According to MACE-MPA-0 (machine-learned potential), Rh₃Ta [I4/mmm] has a polycrystalline shear modulus in the Voigt-Reuss-Hill approximation of 126.6 GPa, a VRH-averaged elastic modulus E of 327.8 GPa, an elastic stiffness coefficient c11 of 389.9 GPa, an elastic stiffness coefficient c12 of 221.7 GPa, an elastic stiffness coefficient c13 of 198.5 GPa and an elastic stiffness coefficient c33 of 376.0 GPa.
At the TASK level, AgNaS [Cmme] shows a m_e* of 0.41 mₑ.
According to DFT (LDA), Al₈PtCoMo₂ [R3] has an electronic DOS in a window of about ±0.4 eV centered on the Fermi energy of 0.405 states/eV per atom.
At the DFT-PBEsol level, orthorhombic barium metasilicate (-3.6% biaxial strain in the (100) plane, other dimensions held) shows a strain-induced change in total energy of 19.88 meV per atom and an average in-plane stress (tensile positive) of -5.687 GPa.
According to DFT-PBEsol, ScIn₃O₆ [R3̄] has a m_e* of 0.25 mₑ.
At the DFT-r2SCAN level, Al₂TaTi₃N₂ [P3m1] shows a cell volume per atom of 13.3 Å³ per atom.
At the DFT-PBEsol level, Pd₂BaS₄ [P2₁/m] shows a hole effective mass m_h* harmonically averaged over directions of 1.166 mₑ.
At the DFT-PBEsol level, SnSbSe₂ [P2₁/m] shows an electronic DOS in a window of about ±0.2 eV centered on the Fermi energy of 0.173 states/eV per atom.
At the DFT-PBEsol level, BaBi2HfO6 [R3] shows a m_e* of 0.86 mₑ.
According to HSE06+D3(BJ), urea phase IV (CH₄N₂O) (at 1 GPa) (remark: without LO-TO splitting) has a maximum zone-center phonon frequency (no LO-TO splitting) of 3651 1/cm.
At the rVV10 level, TaZrTiSe₆ [P3m1] (-3% biaxial strain in the (0001) plane) shows a calculated energy band gap of 0.00 eV.
According to DFT-HSE06, Cd3SbBr3 [Pm] (on the lattice of Cd3SbI3) has a calculated energy band gap of 1.11 eV.